Calculated properties

Compound & Symmetry & Case & Method & Remark & Result \\
\hline
triclinic C₁₁H₁₂FIN₄O₃ & P1 & - & HSE06+D3(BJ) & - & theoretical minimum direct band gap 4.059 eV; orientationally averaged effective hole mass (harmonic average) 2.435 m_0 \\
hexagonal ordered Hg₀.₅Zn₀.₅S₀.₅Se₀.₅ & P6₃mc & - & PET-OMat-S (machine-learned potential) & - & B0 52 GPa \\
rhombohedral Bi₂Sn₃Sb₆ & R3m & external pressure of 2 GPa & LDA & - & theoretical bandgap 0.0 eV \\
Cu2MnAlO4 & P-3m1 & - & MS-PBEl & doubtful: it includes the strain energy of another functional's geometry & E_f -1.6 eV atom⁻¹ \\
hexagonal ScAl₂Ga₆ & P6/mmm & - & PBEsol & - & mean density of states in a window of roughly ±0.2 eV centred on EF 0.440 states/eV per atom \\
cubic Ru₂FeAl & Fm-3m & (110)-plane biaxial strain: -0.8% & HISS & not the ground state & theoretical bandgap 0.0 eV \\
trigonal ordered Hg₀.₂₅Zn₀.₇₅S₀.₇₅Te₀.₂₅ & P3m1 & - & HSE06 & - & theoretical minimum direct band gap 0.753 eV \\
triclinic GaBrI₂ & P-1 & external pressure of 4 GPa & PBE0 & - & theoretical minimum direct band gap 3.390 eV \\
monoclinic Al₄Se₃S₂ & C2/m & - & PBEsol & - & mean density of states in a window of roughly ±0.2 eV centred on EF 0.218 states/eV per atom \\
tetragonal Ir₈Ni & I4/mmm & under uniaxial strain of +0.75% in the [100] direction & LDA & - & mean density of states in a window of roughly ±0.2 eV centred on EF 1.093 states/eV per atom \\
SrCrFeP2 & I-4m2 & - & PBEsol & - & E_f -0.8 eV atom⁻¹ \\
Si & C2/m & +1.2% biaxial strain in the (010) plane & Stillinger-Weber (force field) & - & lowest ω_opt(Γ) (< 0 if imaginary) 117.9 cm-1 \\
orthorhombic NiGaF₅ & Immm & lattice parameters set to ZnGaF₅ values & r2SCAN & - & magnetic moment per atom 0.3 μB/atom \\
WCo3 & P-6m2 & - & LDA & - & mean density of states in a window of roughly ±0.2 eV centred on EF 1.247 states/eV per atom; mean Fermi velocity ⟨vF⟩ 2.679 10⁵ m/s; spin polarisation of the electronic states near the Fermi level -11.81 %; largest on-site spin moment 1.508 μ_B \\
trigonal Ti₂SnS₃Se₃ & P3m1 & under uniaxial strain of -1.5% in the [1-100] direction, other dimensions fixed & HSE06 & - & mean density of states in a window of roughly ±0.2 eV centred on EF 0.066 states/eV per atom \\
orthorhombic Ta₂MoO₈ & Cmm2 & sheared by +2.25% between the [010] and [001] axes & PET-OMat-S (machine-learned potential) & doubtful: the cells may differ in a second way, such as a distortion that only some of them made, so their differences needn't come from the stated change & energy relative to the unstrained structure 0.836 meV/atom \\